Simulation summary

At the r2SCAN+rVV10 level, the (0001) face of Sc4As3 in R-3m, No. 166 shows a work function Φ of 3.5 eV.